Computed values

InGaZnO4 quenched into the amorphous state at 3 K ps⁻¹, O vacancy (charge +1; the missing O was bonded to 1 In, 1 Ga and 2 Zn; nearest metals Ga at 1.8 Å, Zn at 2.1 Å, Zn at 2.5 Å, In at 2.6 Å and Ga at 3.5 Å) | HSE06 hybrid DFT (remark: not checked against measurements; a learned potential made the glass; it may ionize in a larger cell) | energy relative to the mean of the two neighbouring charge states (positive if this form is never stable) 0.53 eV